crystal  space group  system  functional  remark  result
cubic double perovskite TaScBa2O6  -  -  OFR2  -  ΔEf -3.34 eV atom⁻¹
Y2CrN  C2/m  -  AM05  -  net spin moment 1.02 Bohr magnetons per atom
Mo-Ag-Ni compound Mo6AgNi  Pm-3, #200  -  PBEsol  -  ΔEf 0.21 eV atom⁻¹
strontium platinum hydride Sr2PtH4  I4/mmm, #139  biaxial ε∥ = +2%, (001) plane  optB88-vdW  -  minimum optical phonon frequency ω_min at the Γ point (imaginary modes negative) 79.94 cm⁻¹
Hf-Pt-Au compound Hf2PtAu  Cmmm, #65  -  HSE06  -  DOS near EF (about ±0.2 eV) 0.657 states/eV per atom; average Fermi velocity 5.288 10⁵ m/s
ordered In0.5Al0.5Bi  I-42d, #122  -  GAM  -  atomic volume 39.2 Å^3/atom
cesium rubidium iridium chloride Cs2RbIrCl6  Fm-3m, #225  -  PBEsol  -  ν (Hill average) 0.332
TiHgCu2SSe3  Cm, #8  -  HSE06  -  atomic volume 22.9 Å^3/atom
SrB2HfO6  R-3c  on the lattice of BaB2HfO6  HSE06  -  calculated bandgap energy 6.72 eV
CdAu2GeTe4  I-42m, #121  -  PET-MAD-S 1.6 (machine-learned potential)  without LO-TO splitting  highest optical phonon frequency at Γ 204 cm⁻¹
ZrSi2Ge  I4/mmm, #139  with the lattice vectors of ZrGa2Ge  MS-PBEl  -  DOS near EF (about ±0.2 eV) 0.529 states/eV per atom; average Fermi velocity 5.731 10⁵ m/s
iron cobalt germanide Fe3Co4Ge  P4/mmm, #123  pressure: 2 GPa  PBEsol  -  net spin moment 1.77 Bohr magnetons per atom
Ta-Zn-Al compound Ta2ZnAl  Amm2, #38  biaxial ε∥ = +2%, (001) plane  BEEF-vdW  -  DOS near EF (about ±0.2 eV) 0.498 states/eV per atom; average Fermi velocity 3.696 10⁵ m/s; strain energy Es 12.61 meV atom⁻¹; mean in-plane stress (negative in compression) 6.059 GPa
Ga4InAs2Sb3  Imm2, #44  -  MACE-MPA-0+D3(BJ) (machine-learned potential)  -  atomic volume 27.4 Å^3/atom
indium gallium zinc oxide InGaZnO4  R3m, #160  pressure: 2.5 GPa  PBEsol  -  atomic volume 11.5 Å^3/atom
ordered Zr0.5Ti0.5  P-6m2, #187  (1+1) SL  rev-vdW-DF2  -  DOS near EF (about ±0.4 eV) 1.291 states/eV per atom
magnesium indium selenide MgIn2Se4  I-4, #82  -  PBEsol  doubtful  static dielectric constant κ 10.2
Hg2CdSTe2  C222, #21  -  HSE06  without LO-TO splitting  highest optical phonon frequency at Γ 218 cm⁻¹
TaAsO  P2_1/c, #14  -  SevenNet-0 (machine-learned potential)  doubtful: it relaxed to a cell whose proportions differ from the given one's by over 8%  GH 26.84 GPa; modulus of elasticity (Hill average) 75.73 GPa; ν (Hill average) 0.410; longitudinal sound velocity vl (polycrystalline) 4.307 km s⁻¹; transverse elastic wave velocity in the polycrystal 1.678 km s⁻¹; Debye temperature from elastic constants 225.8 K
Ta-Ru-Pt-Co compound Ta2Ru2PtCo3  C2/m, #12  -  PBEsol  -  bulk elastic modulus 287 GPa
LiBC4As4  P-43m, #215  -  LDA  doubtful: it includes the strain energy of another functional's geometry  ΔEf 1.31 eV atom⁻¹
AuGeP  P3m1, #156  -  r2SCAN  -  atomic volume 17.6 Å^3/atom
Sc-Pt-Ga compound Sc3PtGa5  P-62m, #189  -  PBEsol  -  atomic volume 17.1 Å^3/atom
barium tin oxide Ba2Sn3O8  C2/m, #12  biaxial ε∥ = +1.5%, (001) plane  rigid-ion Morse (force field)  -  atomic volume 16.6 Å^3/atom